First-principles data

BEEF-vdW gives monoclinic La₆P₂Se₃S in C2 a calculated bandgap of 0.00 eV.